tetragonal Co₂Pt₂Ni₃ in I4/mmm
functional: r²SCAN
ΔEf: 0.00 eV atom⁻¹

monoclinic YCrO₄F in C2/m, substitutional S impurity at the O site (site 1 of 3), 1 in 16
functional: r2SCAN+rVV10
theoretical widest band gap in the vicinity of the Fermi level: 1.777 eV
theoretical E_gap (HOMO-LUMO): 1.777 eV